Computed values

compound  space group  system  functional  result
ThRhSi3  I4mm  neutral Si-on-Rh antisite, 25-atom cell, from the pure elements  PBEsol  formation energy 3.75 eV
monoclinic Na3BiO4  P2/c, No. 13  Ag_Na (site 3 of 3), 1 in 12  PBEsol  net spin moment of the cell 0.048 μB; largest spin moment on one atom 0.027 μB